{"formula": "InSe", "sg": "R3m", "case": "sheet, 3 layers", "xc": "PBE+D3(BJ)", "ionization potential [eV]": 5.49}
{"formula": "Al2GeSiO7", "sg": "Cm", "case": "(010) surface, 3.9 Å film", "xc": "HSE06@PBE", "ionization potential [eV]": 7.10}